IrN₂ (P2₁/c, No. 14), (100)-plane biaxial strain: -0.75% by DFT-HSE06 → longest distance from Ir to its first shell of neighbours 2.094 Å, strain normal to the (100) plane 0.281 %
TaNbRu2Co4 (Pmm2) by DFT-r2SCAN → lattice constant a 3.705 Å, lattice constant b 3.705 Å, lattice constant c 7.405 Å, density 11.63 g/cm³, mean distance to the nearest neighbour 2.579 Å
Mg₃GeS₂Se₂ (Cmmm, No. 65) by DFT-PBEsol → longitudinal speed of sound in a polycrystal 5.753 km/s, transverse speed of sound in a polycrystal 3.367 km/s, elastic Debye temperature 413.7 K
Ca₄Au₄AsPBi₂ (P3m1, No. 156) by SevenNet-0 (machine-learned potential) → formation energy -0.73 eV per atom
Cs₂AgBiCl₆ double perovskite (Fm3̄m, No. 225), under biaxial strain of -2.25% in the (001) plane, other dimensions fixed by DFT-PBEsol → hole mass (harmonic mean over directions) 0.348 m_e, energy relative to the unstrained cell 8.155 meV/atom, mean in-plane stress, positive in tension -1.933 GPa
HgMg₂Te₃ (Imm2, No. 44) by DFT-PBEsol (remark: doubtful) → mean electronic relative permittivity 7.612, long-wavelength refractive index (mean over directions) 2.759
CSi₄ (Imm2, No. 44) by DFT-PBEsol → formation energy 0.15 eV per atom
K₂YBiS₄ (P2/m, No. 10) by DFT-r2SCAN → formation energy -1.57 eV per atom
Ti3GaC (Pm-3m), +3% biaxial strain in the (001) plane by DFT-PBEsol → volume 14.7 Å³ per atom
Ba₂Mo₂PO₅ (P4/mmm, No. 123) by DFT-PBEsol (remark: without LO-TO splitting) → highest zone-center phonon 502 cm⁻¹
MoZn₄Cd₂ (I4/mmm, No. 139) by DFT-PBEsol (remark: without LO-TO splitting) → highest zone-center phonon 236 cm⁻¹
β-oxygen (O) by r2SCAN+D3(BJ) → largest spin moment on one atom 0.660 μB, energy relative to the C2/m structure 4.33 meV/atom
ZrSnSSe₃ (Cm, No. 8), (100)-plane biaxial strain: +1.6% by HISS (remark: doubtful) → theoretical smallest direct gap 0.846 eV
Bi₂SnGeSb₂Te₈ (Pm, No. 6) by r2SCAN+rVV10 → density 6.808 g/cm³, mean distance to the nearest neighbour 3.021 Å, lattice constant a 7.537 Å, lattice constant b 4.342 Å, lattice constant c 14.18 Å, β of the conventional cell 100.1 °
ScTiCu (Cmmm, No. 65) by DFT-r2SCAN (remark: doubtful) → volume 17.3 Å³ per atom
BaZnPb₂ (I4/mmm, No. 139) by SOGGA11 → density of states within about 0.2 eV of the Fermi level 0.491 states/eV per atom
InAlPAs (Pmn2₁, No. 31), with the lattice vectors of InGaPAs by MACE-MPA-0 (machine-learned potential) (remark: without LO-TO splitting) → highest zone-center phonon 402 cm⁻¹
PtNiF₂ (R3̄m, No. 166), (0001)-plane biaxial strain: +1.2% by r2SCAN+rVV10 → volume 14.3 Å³ per atom
La₄GeP₂Se (Imma, No. 74) by DFT-r2SCAN → formation energy -1.77 eV per atom
LiCa₅Ag₅Sn (Imm2, No. 44) by HISS → theoretical band gap 0.00 eV
LiScNbCoCu₂Al₃ (Pm, No. 6) by DFT-r2SCAN → elastic Debye temperature 408.1 K
La2S2Te (R3m) by rev-vdW-DF2 → density 4.946 g/cm³, mean distance to the nearest neighbour 2.944 Å, lattice constant a 4.417 Å, mean distance from the La site to its 6 nearest neighbours 3.014 Å
CaTcF₆ (R3̄, No. 148), (0001)-plane biaxial strain: -2% by DFT-PBEsol → volume 17.8 Å³ per atom
WCoRu3 (Cm), +0.5% uniaxial strain along [001] by PET-OMAD-S (machine-learned potential) → volume 13.2 Å³ per atom